formula	symmetry	case	functional	remark	E_form [eV]
ordered Sn0.125Si0.375Ge0.5	Pm	neutral germanium vacancy defect (next to 3 Ge and 1 Si), 32-atom cell, μi = μi(pure element)	DFT-PBE	doubtful	0.8
SnGeSb2Te5	Cm	neutral tellurium vacancy defect (site 4 of 5), 36-atom cell, μi = μi(pure element)	DFT-PBEsol	-	1.6
C16 Zr2Ni	I4/mcm	neutral C interstitial, 24-atom cell, Ni-rich	DFT-r2SCAN	doubtful: it includes the strain energy of another functional's geometry	0.0
InGaAl2O6	R3	neutral oxygen vacancy defect (3-fold site), 40-atom cell, μi = μi(pure element)	DFT-r2SCAN	doubtful: it includes the strain energy of another functional's geometry	5.7
AlB2-type zirconium diboride	-	neutral nitrogen interstitial, in the boron-rich limit, using a cell of 24 atoms	DFT (LDA)	doubtful: it includes the strain energy of another functional's geometry	2.4
perovskite barium stannate	-	neutral oxygen vacancy defect, 40-atom cell, μi = μi(pure element)	PW91	doubtful: it includes the strain energy of another functional's geometry	3.4
WRu3O8	P2/m	neutral carbon interstitial, 24-atom cell, μi = μi(pure element)	DFT-PBE	-	3.4
CaAlAs	P3m1	neutral arsenic vacancy defect, 27-atom cell, μi = μi(pure element)	PET-OMAD-S (machine-learned potential)	-	2.3
ordered Ge0.25Si0.75C	P3m1	neutral germanium vacancy defect, 32-atom cell, μi = μi(pure element)	MACE-MPA-0 (machine-learned potential)	-	4.9
CoSbS	P213	neutral Sb-on-S antisite, 24-atom cell, from the pure elements	PET-OMat-S (machine-learned potential)	-	1.7
ordered Sn0.5Si2.5N4	R-3m	neutral oxygen interstitial, 28-atom cell, μi = μi(pure element)	MACE-MPA-0 (machine-learned potential)	-	1.1
ordered InP0.75As0.25	Amm2	neutral phosphorus-on-arsenic antisite defect, 32-atom cell, μi = μi(pure element)	DFT-PBEsol	-	-0.1